Task: estimate the transition-state theory on HSE06-D3(BJ)//r2SCAN+rVV10 result for the reaction F* + MoOCl4 → Cl* + MoOFCl3 on amorphous SiO2 with a surface F density of 4.1 nm⁻² (1.45 nm² surface unit cell, gas-phase pressure of 10 Pa) (remark: r2SCAN+rVV10 missed its lab check on sticking probabilities; a higher saddle may lie on the way; one patch of a glass that a learned potential made; the slab has a lower form).
Answer: log10 of net reaction events per site per second at 150 °C, disregarding competing reactions -8.7, log10 of net reaction events per site per second at 250 °C, disregarding competing reactions -7.2, log10 of net reaction events per site per second at 350 °C, disregarding competing reactions -6.2 and log10 of net reaction events per site per second at 450 °C, disregarding competing reactions -5.4

Q: What does transition-state theory on rev-vdW-DF2//r2SCAN+rVV10 give for the reaction HfCp(NMe2)3 → C11H22HfN3* + H* (by C-H scission, on the surface's metal atoms; HfCp(NMe2)3 = (cyclopentadienyl)tris(dimethylamido)hafnium) on W(110), with half a layer of O in threefold hollows (2×1) (1.13 nm² cell, gas at 10 Pa) (remark: this method missed its lab check on sticking probabilities; assumes that the H is carried off; crowded by its periodic images)?
A: The log10 of net reaction events per site per second at 150 °C, disregarding competing reactions is -1.5 and the log10 of net reaction events per site per second at 250 °C, disregarding competing reactions is -2.7.

Task: estimate the transition-state theory on r2SCAN+rVV10 result for the reaction Mo(CO)5* + H2 → Mo(CO)5(H2) (which leaves the surface) on wurtzite CoO(0001) with 5.7 bridging OH per nm² (a model of cobalt's native oxide), carrying the product of Mo(CO)6 → Mo(CO)5* + CO (1.40 nm² cell, gas at 10 Pa) (remark: not checked against measurements).
Answer: log10 of net reaction events per site per second at 150 °C, disregarding competing reactions -5.5, log10 of net reaction events per site per second at 250 °C, disregarding competing reactions -3.8, log10 of net reaction events per site per second at 350 °C, disregarding competing reactions -2.6 and log10 of net reaction events per site per second at 450 °C, disregarding competing reactions -1.7

Task: estimate the transition-state theory on ωB97M-V//r2SCAN+rVV10 result for the reaction [C6H5N]H* + Y(MeCp)3 → [C6H5N]Y(MeCp)2* + MeCpH (Y(MeCp)3 = tris(methylcyclopentadienyl)yttrium) at a full inhibitor layer of aniline (bound by aniline + OH* → C6H6N* + H2O; 4.2 per nm²) on amorphous HfO2 surface bearing 6.7 OH groups per nm² (1.19 nm² surface unit cell, gas-phase pressure of 10 Pa) (remark: not checked against measurements; from a constrained structure, not a true saddle; one patch of a glass that a learned potential made; the final products' energy is unknown; with estimated vibrations).
Answer: log10 of net reaction events per site per second at 150 °C, disregarding competing reactions -35.4, log10 of net reaction events per site per second at 250 °C, disregarding competing reactions -29.2 and log10 of net reaction events per site per second at 350 °C, disregarding competing reactions -25.0

Task: estimate the transition-state theory on optB88-vdW//r2SCAN+rVV10 result for the reaction Mo(MeCp)(CO)(NO)* + H2 → MoH(CO)(NO)* + MeCpH on AlN(0001), with NH2 on three in four of the top Al atoms and NH3 on the rest, carrying the product of Mo(MeCp)(CO)2(NO) → Mo(MeCp)(CO)(NO)* + CO (1.00 nm² cell, gas at 10 Pa) (remark: not checked against measurements; other bonds change too; the adsorbed and transition states count from slightly different forms of the surface; the polar slab has an unscreened field; the reference surface relaxed to a lower form).
Answer: log10 of net reaction events per site per second at 150 °C, disregarding competing reactions -14.0, log10 of net reaction events per site per second at 250 °C, disregarding competing reactions -10.3, log10 of net reaction events per site per second at 350 °C, disregarding competing reactions -8.0 and log10 of net reaction events per site per second at 450 °C, disregarding competing reactions -6.4

Q: What does transition-state theory on optB88-vdW//r2SCAN+rVV10 give for the reaction Rh(acac)3 → Rh(acac)2* + acac* (Rh(acac)3 = tris(acetylacetonato)rhodium) on bare Cu(111) (1.48 nm² cell, gas at 10 Pa) (remark: r2SCAN+rVV10 missed its lab check on sticking probabilities; a lower, reacted state exists; with estimated vibrations)?
A: The log10 of net reaction events per site per second at 150 °C, disregarding competing reactions is -5.0, the log10 of net reaction events per site per second at 250 °C, disregarding competing reactions is -4.6, the log10 of net reaction events per site per second at 350 °C, disregarding competing reactions is -4.4 and the log10 of net reaction events per site per second at 450 °C, disregarding competing reactions is -4.1.

Task: estimate the transition-state theory on rev-vdW-DF2//r2SCAN+rVV10 result for the reaction [C4H10O3P]* + Ru(tmm)(CO)3 → [C4H10O3P]Ru(tmm)(CO)2* + CO (Ru(tmm)(CO)3 = tricarbonyl(trimethylenemethane)ruthenium) at a full inhibitor layer of butylphosphonic acid (bound by BuPO3H2 → PC4H10O3* + ½ H2; 4.8 per nm²) on clean platinum (111) surface (1.67 nm² surface unit cell, gas-phase pressure of 10 Pa) (remark: not checked against measurements; an unconfirmed saddle; with estimated vibrations).
Answer: log10 of net reaction events per site per second at 150 °C, disregarding competing reactions -18.8, log10 of net reaction events per site per second at 250 °C, disregarding competing reactions -15.6 and log10 of net reaction events per site per second at 350 °C, disregarding competing reactions -13.3

Task: estimate the transition-state theory on optB88-vdW//r2SCAN+rVV10 result for the reaction Si-H* + RuCp2 → Si-Ru(C5H5)* + CpH (with further changes of bonds; RuCp2 = bis(cyclopentadienyl)ruthenium) on silicon (100)-(2×1) surface in which every dimer carries one OH group and one hydrogen atom (OH always on the same side of the row) (1.18 nm² surface unit cell, gas-phase pressure of 10 Pa) (remark: r2SCAN+rVV10 missed its lab check on sticking probabilities; other bonds change too).
Answer: log10 of net reaction events per site per second at 150 °C, disregarding competing reactions -15.3, log10 of net reaction events per site per second at 250 °C, disregarding competing reactions -12.2, log10 of net reaction events per site per second at 350 °C, disregarding competing reactions -10.1 and log10 of net reaction events per site per second at 450 °C, disregarding competing reactions -8.5

Q: What does transition-state theory on optB88-vdW//r2SCAN+rVV10 give for the reaction O-H* + Hf(NMe2)4 → O-Hf(NMe2)3* + HNMe2 (Hf(NMe2)4 = tetrakis(dimethylamido)hafnium) at a full inhibitor layer of bis(dimethylamino)dimethylsilane (bound by SiMe2(NMe2)2 + H* → SiC4H12N* + C2H7N; 2.0 per nm²) on a-MoO3 with 4.1 OH/nm² (Mo native oxide model) (1.46 nm² surface unit cell, gas-phase pressure of 10 Pa) (remark: not checked against measurements; from a constrained structure, not a true saddle; one patch of a glass that a learned potential made; the true top may be higher; with estimated vibrations)?
A: The log10 of net reaction events per site per second at 150 °C, disregarding competing reactions is 4.1, the log10 of net reaction events per site per second at 250 °C, disregarding competing reactions is 4.1 and the log10 of net reaction events per site per second at 350 °C, disregarding competing reactions is 4.0.

Task: estimate the transition-state theory on optB88-vdW//r2SCAN+rVV10 result for the reaction [C8H18O3P]H* + Ru(EtCp)2 → [C8H18O3P]Ru(EtCp)* + EtCpH (Ru(EtCp)2 = bis(ethylcyclopentadienyl)ruthenium) at a full inhibitor layer of octylphosphonic acid (bound by OctPO3H2 → PC8H18O3* + ½ H2; 5.7 per nm²) on clean ruthenium (0001) surface (1.57 nm² surface unit cell, gas-phase pressure of 10 Pa) (remark: not checked against measurements; a lower path may exist; an inhibitor lifts off the surface, over an unknown barrier; from a constrained structure, not a true saddle; the final products' energy is unknown; with estimated vibrations).
Answer: log10 of net reaction events per site per second at 150 °C, disregarding competing reactions -133.7, log10 of net reaction events per site per second at 250 °C, disregarding competing reactions -108.4 and log10 of net reaction events per site per second at 350 °C, disregarding competing reactions -91.2

Task: estimate the transition-state theory on optB88-vdW//r2SCAN+rVV10 result for the reaction RuCpEt(CO)2 → Ru(C5H5)(CO)2* + Et* (RuCpEt(CO)2 = dicarbonyl(cyclopentadienyl)(ethyl)ruthenium) at a full inhibitor layer of acetylacetone (enol) (bound by Hacac → C5H7O2* + ½ H2; 3.4 per nm²), less one molecule per cell, on bare TiN(100) (1.78 nm² cell, gas at 10 Pa) (remark: not checked against measurements; its electronic state is in doubt; the product can fall back, so it assumes a further step that takes 1 s; with estimated vibrations).
Answer: log10 of net reaction events per site per second at 150 °C, disregarding competing reactions -6.4, log10 of net reaction events per site per second at 250 °C, disregarding competing reactions -5.9 and log10 of net reaction events per site per second at 350 °C, disregarding competing reactions -7.2

Q: What does transition-state theory on rev-vdW-DF2//r2SCAN+rVV10 give for the reaction C4H11O3Si* + H2 → Si(nBu)(OH)3 + H* at a full inhibitor layer of butyltrihydroxysilane (bound by Si(nBu)(OH)3 + NH2* → SiC4H11O3* + NH3; 3.4 per nm²) on NH2/NH-terminated amorphous Si3N4 (4.3 NH2/nm², 4.3 NH/nm²) (1.16 nm² surface unit cell, gas-phase pressure of 10 Pa) (remark: r2SCAN+rVV10 missed its lab check on layers' densities and losses; its edge-sharing tetrahedra may be unusually reactive; one patch of a glass that a learned potential made; the slab has a lower form)?
A: The log10 of net reaction events per site per second at 150 °C, disregarding competing reactions is -31.2, the log10 of net reaction events per site per second at 250 °C, disregarding competing reactions is -24.7, the log10 of net reaction events per site per second at 350 °C, disregarding competing reactions is -20.4 and the log10 of net reaction events per site per second at 450 °C, disregarding competing reactions is -17.3.

Q: What does transition-state theory on optB88-vdW//r2SCAN+rVV10 give for the reaction RuCpEt(CO)2 → RuC7H5O2* + C2H5* (RuCpEt(CO)2 = dicarbonyl(cyclopentadienyl)(ethyl)ruthenium) on disordered RuO2 on Ru(0001) with an OH density of 3.8 nm⁻² (ruthenium native-oxide model) (1.57 nm² surface unit cell, gas-phase pressure of 10 Pa) (remark: r2SCAN+rVV10 missed its lab check on sticking probabilities; its electronic state is in doubt; one patch of a glass that a learned potential made)?
A: The log10 of net reaction events per site per second at 150 °C, disregarding competing reactions is -2.5, the log10 of net reaction events per site per second at 250 °C, disregarding competing reactions is -2.0, the log10 of net reaction events per site per second at 350 °C, disregarding competing reactions is -1.6 and the log10 of net reaction events per site per second at 450 °C, disregarding competing reactions is -2.4.

Task: estimate the transition-state theory on rev-vdW-DF2//r2SCAN+rVV10 result for the reaction O-H* + Hf(NMe2)4 → O-Hf(NMe2)3* + HNMe2 (Hf(NMe2)4 = tetrakis(dimethylamido)hafnium) at a full inhibitor layer of (dimethylamino)trimethylsilane (bound by SiMe3(NMe2) + H* → SiC3H9* + C2H7N; 2.5 per nm²) on amorphous Si2N2O with surface coverages of 1.7 nm⁻² for NH2, 3.4 nm⁻² for OH and 3.4 nm⁻² for NH (1.18 nm² surface unit cell, gas-phase pressure of 10 Pa) (remark: not checked against measurements; from a constrained structure, not a true saddle; its edge-sharing tetrahedra may be unusually reactive; one patch of a glass that a learned potential made; the final products' energy is unknown; the slab has a lower form; with estimated vibrations).
Answer: log10 of net reaction events per site per second at 150 °C, disregarding competing reactions -56.6, log10 of net reaction events per site per second at 250 °C, disregarding competing reactions -47.5 and log10 of net reaction events per site per second at 350 °C, disregarding competing reactions -41.4

Task: estimate the transition-state theory on rev-vdW-DF2//r2SCAN+rVV10 result for the reaction [C2H5O]* + MoO2Cl2 → Cl* + [C2H5O]MoO2Cl at a full inhibitor layer of ethanol (bound by EtOH → C2H5O* + H*; 5.1 per nm²) on bare C54-TiSi2(001) (1.57 nm² cell, gas at 10 Pa) (remark: not checked against measurements; from a constrained structure, not a true saddle; other bonds change too; the slab has a lower form; the top may be a constrained point on the way into the layer; with estimated vibrations).
Answer: log10 of net reaction events per site per second at 250 °C, disregarding competing reactions -3.5, log10 of net reaction events per site per second at 400 °C, disregarding competing reactions -3.2 and log10 of net reaction events per site per second at 550 °C, disregarding competing reactions -3.0

Q: What does transition-state theory on HSE06-D3(BJ)//r2SCAN+rVV10 give for the reaction O-[C6H11]* + MoCl5 → O-MoCl4* + [C6H11]Cl at a full inhibitor layer of 3-hexyne (bound by hexyne + H* → C6H11*; 2.7 per nm²), less one molecule per cell, on amorphous WO3 with 4.1 OH/nm² (model of the native oxide on W) (1.46 nm² surface unit cell, gas-phase pressure of 10 Pa) (remark: not checked against measurements; a higher saddle may lie on the way; from a constrained structure, not a true saddle; its electronic state is in doubt; may be too low, as electrons probably enter the slab's coarsely sampled conduction band; one patch of a glass that a learned potential made; other bonds change too; with estimated vibrations)?
A: The log10 of net reaction events per site per second at 250 °C, disregarding competing reactions is -26.3, the log10 of net reaction events per site per second at 400 °C, disregarding competing reactions is -20.7 and the log10 of net reaction events per site per second at 550 °C, disregarding competing reactions is -17.1.